compound & system & method & remark & result \\
\hline
bare W(110) surface & reaction Hf(OtBu)4 → C16H35HfO4* + H* (by C-H scission; Hf(OtBu)4 = tetrakis(tert-butoxo)hafnium) at a full inhibitor layer of bis(dimethylamino)dimethylsilane (bound by SiMe2(NMe2)2 → SiC4H12N* + C2H6N*; 1.3 per nm²), less one molecule per cell,, 1.48 nm² supercell, gas pressure 10 Pa & transition-state theory on optB88-vdW//r2SCAN+rVV10 & not checked against measurements; with estimated vibrations & log10 of the reverse rate constant in s⁻¹ at 250 °C 2.1; log10 of the reactive sticking probability at 250 °C -7.8 \\
OH-terminated amorphous HfO2 (6.7 OH nm⁻²) & reaction [C2H5S]* + HfCl4 → Cl* + [C2H5S]HfCl3 at a full inhibitor layer of ethanethiol (bound by EtSH + OH* → C2H5S* + H2O; 3.3 per nm²), less one molecule per cell,, 1.19 nm² supercell, gas pressure 10 Pa & transition-state theory on r2SCAN+rVV10 & not checked against measurements; from a constrained structure, not a true saddle; in the adsorbed product the ligand only bridges to the surface; one patch of a glass that a learned potential made; the true top may be higher; with estimated vibrations & log10 of the reverse rate constant in s⁻¹ at 250 °C 7.5 \\
clean TiN(100) & reaction [C4H9S]* + WF6 → F* + [C4H9S]WF5 at a full inhibitor layer of butanethiol (bound by BuSH → C4H9S* + ½ H2; 5.6 per nm²), 1.78 nm² supercell, gas pressure 10 Pa & transition-state theory on rev-vdW-DF2//r2SCAN+rVV10 & not checked against measurements; from a constrained structure, not a true saddle; in the adsorbed product the ligand only bridges to the surface; other bonds change too; the constraint may raise the top; the reference layer relaxed to a lower form; the top may be a constrained point on the way into the layer; with estimated vibrations & log10 of the reverse rate constant in s⁻¹ at 400 °C 8.6 \\
bare Ru(0001) surface & reaction Mo(C6H6)2 → C12H11Mo* + H* (by C-H scission), 1.01 nm² supercell, gas pressure 10 Pa & transition-state theory on r2SCAN+rVV10 & this method missed its lab check on sticking probabilities; crowded by its periodic images & log10 of the reverse rate constant in s⁻¹ at 250 °C 6.5 \\
bare Mo(110) surface & reaction GaMe3 → C3H8Ga* + H* (by C-H scission; GaMe3 = trimethylgallium) at a full inhibitor layer of butanethiol (bound by BuSH → C4H9S* + ½ H2; 5.9 per nm²), less one molecule per cell,, 1.54 nm² supercell, gas pressure 10 Pa & transition-state theory on optB88-vdW//r2SCAN+rVV10 & not checked against measurements; from a constrained structure, not a true saddle; other bonds change too; the top may be a constrained point on the way into the layer; with estimated vibrations & log10 of the reverse rate constant in s⁻¹ at 250 °C 0.3 \\